First-principles data

| Crystal | Symmetry | Case | Method | Result |
|---|---|---|---|---|
| monoclinic MoSi₂Ti(010) surface | P2₁/m | 8.0 Å thick film | PBEsol | near-Fermi-level density of states (DOS, window half-width ≈ 0.2 eV) 0.811 states/eV per atom |
| rhombohedral C₃NbTa₂ | R32 | - | PET-MAD-S 1.6 (machine-learned potential) | maximum zone-centre vibrational frequency of the computational cell 559.6 cm⁻¹; E_mix (ref. NbC and TaC, both P-6m2) -11.78 meV atom⁻¹ |